amorphous InGaZnO4 (cooled at 3 K/ps), In atom (neighbours O at 2.06, 2.08, 2.12, 2.16 and 2.24 Å; nearest metal Ga at 3.13 Å; 4.81 Å from the defect) at an O vacancy holding one H (charge 0; as H on metal; the missing O was bonded to 1 In, 1 Ga and 2 Zn; nearest metals Ga at 2.0 Å, In at 2.1 Å, Zn at 2.1 Å, Ga at 2.9 Å and Zn at 3.3 Å) by HSE06 on r2SCAN geometries (remark: a learned potential made the glass; this form is never the stable one in HSE06) → s contribution to the local spin moment in the PAW sphere 0.001 electrons, on-site p spin magnetisation within the PAW radius 0.001 electrons, spin-up minus spin-down d occupation in the atom's PAW sphere 0.000 electrons